compound, system, method, remark, ²H QCC (C_Q) [MHz], EFG asymmetry parameter η
amorphous Ga-Zn oxide (Ga:Zn = 2:1), "H atom (of a hydroxyl; nearest O at 0.969 and 2.23 Å; its O has Ga at 1.88 Å (which has 5 O), Zn at 2.01 Å (3 O)) at interstitial H (charge -1; as a hydroxyl; nearest metals Ga at 2.4 Å, Zn at 2.5 Å, Zn at 3.1 Å, Ga at 3.1 Å and Zn at 3.2 Å)", r2SCAN, "such values missed their lab check, which had only other elements; a learned potential made the glass; it may ionize in a larger cell; metals trap two of the electrons", 0.288, 0.06
amorphous In-Ga oxide (In:Ga = 1:2), "H atom (neighbours Ga at 1.55 Å (which has 3 O); nearest O at 2.63 and 2.76 Å) at interstitial H (charge -1; as H on metal; nearest metals Ga at 1.5 Å, In at 2.7 Å, Ga at 2.8 Å, Ga at 3.5 Å and Ga at 3.6 Å)", HSE06 on r2SCAN geometries, "such values missed their lab check, which had only other elements; a learned potential made the glass; usually not the lowest form at this charge; includes a lasting rearrangement of the glass", 0.080, 0.11
amorphous ternary oxide containing indium and gallium in a mole ratio of 1 to 5, "H atom (neighbours Ga at 1.52 Å (which has 3 O); nearest O at 2.44 and 2.44 Å) at interstitial H (charge -1; as H on metal; nearest metals Ga at 1.5 Å, Ga at 2.6 Å, Ga at 2.7 Å, In at 2.8 Å and Ga at 3.1 Å)", LAK on r2SCAN geometries, "such values missed their lab check, which had only other elements; a learned potential made the glass; usually not the lowest form at this charge; includes a lasting rearrangement of the glass", 0.093, 0.09
amorphous Ga2O3, "H atom (of a hydroxyl; nearest O at 0.976 and 2.21 Å; its O has Ga at 1.88 Å (which has 4 O), Ga at 1.92 Å (4 O)) at an O vacancy holding two H (charge +2; as one H on metal and a hydroxyl; the missing O was bonded to 3 Ga; nearest metals Ga at 1.8 Å, Ga at 1.9 Å, Ga at 2.3 Å, Ga at 3.0 Å and Ga at 3.7 Å)", LAK on r2SCAN geometries, "such values missed their lab check, which had only other elements; a learned potential made the glass", 0.263, 0.09
amorphous oxide with a metal composition of In:Ga:Zn = 1:3:2, "H atom (neighbours Zn at 1.68 Å (which has 3 O), Zn at 1.72 Å (4 O); nearest O at 2.40 and 2.58 Å) at interstitial H (charge -1; as H on metal; nearest metals Zn at 1.7 Å, Zn at 1.7 Å, Ga at 2.6 Å, Ga at 3.0 Å and Zn at 3.6 Å)", HSE06 on r2SCAN geometries, "such values missed their lab check, which had only other elements; a learned potential made the glass; usually not the lowest form at this charge", 0.062, 0.21
amorphous ternary oxide containing indium and gallium in a mole ratio of 2 to 1, "H atom (neighbours Ga at 1.83 Å (which has 5 O), In at 1.84 Å (4 O); nearest O at 2.66 and 2.67 Å) at an O vacancy holding one H (charge +1; as H on metal; the missing O was bonded to 2 In and 1 Ga; nearest metals In at 1.9 Å, Ga at 2.0 Å, In at 2.5 Å, In at 3.4 Å and In at 3.4 Å)", HSE06 on r2SCAN geometries, "such values missed their lab check, which had only other elements; a learned potential made the glass", 0.058, 0.21
amorphous InGaZnO4, "H atom (neighbours In at 1.80 Å (which has 5 O), In at 2.25 Å (5 O), In at 2.35 Å (5 O); nearest O at 2.28 and 2.45 Å) at an O vacancy with one H 3.4 Å away (charge -1; as H on metal; the missing O was bonded to 3 In and 1 Ga; the metals nearest to the vacant site are Ga at 1.5 Å, Zn at 1.9 Å, Ga at 2.2 Å, Zn at 3.2 Å and Ga at 3.3 Å)", r2SCAN, "such values missed their lab check, which had only other elements; a learned potential made the glass; metals trap two of the electrons, and in HSE06 such forms are almost never as stable as charge +1", 0.041, 0.13
amorphous ternary oxide containing gallium and zinc in a mole ratio of 1 to 5, "H atom (neighbours Zn at 1.77 Å (which has 2 O), Zn at 1.80 Å (3 O); nearest O at 2.60 and 2.70 Å) at an O vacancy with one H 2.3 Å away (charge -1; as H on metal; the missing O was bonded to 1 Ga and 3 Zn; the metals nearest to the vacant site are Zn at 1.3 Å, Ga at 1.5 Å, Zn at 2.0 Å, Zn at 2.4 Å and Zn at 3.5 Å)", HSE06 on r2SCAN geometries, "such values missed their lab check, which had only other elements; a learned potential made the glass; metals trap two of the electrons, and in HSE06 such forms are almost never as stable as charge +1", -0.031, 0.64
amorphous ternary oxide containing gallium and zinc in a mole ratio of 1 to 1, "H atom (of a hydroxyl; nearest O at 0.982 and 1.96 Å; its O has Ga at 1.89 Å (which has 4 O), Ga at 1.92 Å (4 O)) at interstitial H (charge +1; as a hydroxyl; nearest metals Ga at 2.4 Å, Ga at 2.5 Å, Ga at 2.6 Å, Zn at 2.9 Å and Zn at 3.1 Å)", LAK on r2SCAN geometries, "such values missed their lab check, which had only other elements; a learned potential made the glass; includes a lasting rearrangement of the glass", 0.241, 0.09
amorphous ternary oxide containing gallium and zinc in a mole ratio of 1 to 2, "H atom (neighbours Ga at 1.58 Å (which has 3 O); nearest O at 2.63 and 2.64 Å; H at 1.88 Å) at an O vacancy holding two H (charge +2; as one H on metal and a hydroxyl; the missing O was bonded to 1 Ga and 3 Zn; nearest metals Ga at 1.7 Å, Zn at 2.3 Å, Zn at 2.8 Å, Zn at 3.0 Å and Zn at 3.4 Å)", LAK on r2SCAN geometries, "such values missed their lab check, which had only other elements; a learned potential made the glass", 0.076, 0.10
amorphous oxide with a metal composition of In:Ga:Zn = 3:2:1, "H atom (of a hydroxyl; nearest O at 0.974 and 2.04 Å; its O has Ga at 2.04 Å (which has 5 O), Zn at 2.19 Å (5 O), In at 2.21 Å (7 O)) at interstitial H (charge +1; as a hydroxyl; nearest metals Zn at 2.3 Å, Ga at 2.4 Å, In at 2.6 Å, Ga at 3.0 Å and In at 3.0 Å)", r2SCAN, "such values missed their lab check, which had only other elements; a learned potential made the glass", 0.271, 0.06
amorphous ternary oxide containing indium and gallium in a mole ratio of 1 to 1, "H atom (neighbours Ga at 1.67 Å (which has 4 O), In at 2.03 Å (4 O); nearest O at 2.35 and 2.36 Å) at an O vacancy with one H 2.1 Å away (charge -1; as H on metal; the missing O was bonded to 1 In and 2 Ga; the metals nearest to the vacant site are Ga at 1.4 Å, In at 1.7 Å, Ga at 2.5 Å, Ga at 3.4 Å and Ga at 3.4 Å)", r2SCAN, "such values missed their lab check, which had only other elements; a learned potential made the glass; the structure isn't a minimum in HSE06; metals trap two of the electrons, and in HSE06 such forms are almost never as stable as charge +1", 0.044, 0.73
amorphous ternary oxide containing indium and zinc in a mole ratio of 1 to 2, "H atom (of a hydroxyl; nearest O at 0.993 and 2.55 Å; its O has Zn at 1.96 Å (which has 4 O), Zn at 2.00 Å (5 O), In at 2.20 Å (6 O); H at 1.54 Å) at two interstitial H from a split H2 (charge 0; as one H on metal and a hydroxyl; the metals nearest to either H are Zn at 1.6 Å, Zn at 2.4 Å, Zn at 2.4 Å, Zn at 2.5 Å and In at 2.6 Å)", HSE06 on r2SCAN geometries, "such values missed their lab check, which had only other elements; a learned potential made the glass", 0.212, 0.06
amorphous oxide with a metal composition of In:Ga:Zn = 1:1:4, "H atom (neighbours Zn at 1.67 Å (which has 3 O), Zn at 1.67 Å (3 O); nearest O at 2.64 and 2.73 Å) at an O vacancy holding two H (charge 0; as two H on metals; the missing O was bonded to 2 In and 2 Zn; nearest metals In at 2.0 Å, Zn at 2.1 Å, Zn at 2.2 Å, In at 2.9 Å and Ga at 3.1 Å)", r2SCAN, "such values missed their lab check, which had only other elements; a learned potential made the glass", 0.071, 0.30
amorphous ternary oxide containing indium and zinc in a mole ratio of 2 to 1, "H atom (neighbours In at 1.98 Å (which has 5 O), In at 2.08 Å (4 O); nearest O at 2.63 and 2.67 Å) at an O vacancy holding two H (charge +2; as one H on metal and a hydroxyl; the missing O was bonded to 3 In and 1 Zn; nearest metals In at 2.1 Å, In at 2.1 Å, In at 2.6 Å, Zn at 2.9 Å and In at 3.2 Å)", HSE06 on r2SCAN geometries, "such values missed their lab check, which had only other elements; a learned potential made the glass", 0.030, 0.58
amorphous oxide with a metal composition of In:Ga:Zn = 3:1:1, "H atom (neighbours Zn at 1.67 Å (which has 3 O), In at 1.94 Å (5 O); nearest O at 2.49 and 2.62 Å; H at 2.30 Å) at an O vacancy holding two H (charge 0; as two H on metals; the missing O was bonded to 3 In and 1 Zn; nearest metals In at 2.1 Å, In at 2.1 Å, Zn at 2.3 Å, In at 2.5 Å and Zn at 2.9 Å)", LAK on r2SCAN geometries, "such values missed their lab check, which had only other elements; a learned potential made the glass", 0.070, 0.16